When the coincidence interface of Cu(111) with Al-terminated wurtzite AlN(0001) (coincidence-site match of 13:9 surface cells, θ = 13.9°, AlN strain -2.2%, -2.2%) is calculated with r2SCAN (remark: an idealized interface), the shortest Cu–Al interatomic distance across the interface is 2.49 Å and the shortest Cu–N interatomic distance across the interface is 2.97 Å.